First-principles data

We ran DD-RSH-CAM on a chlorine-on-antimony substitution (Cl_Sb) in GaAlSb2 (space group P-4m2, No. 115) (an ordered alloy) and found that its distance between Cl and its nearest neighbor Al in the 0 charge state is 2.35 angstrom, its off-center displacement of Cl (charge state 0) is 1.17 angstrom, its distance between Cl and its nearest neighbor Al in the -1 charge state is 2.34 angstrom and its off-center displacement of Cl (charge state -1) is 1.28 angstrom.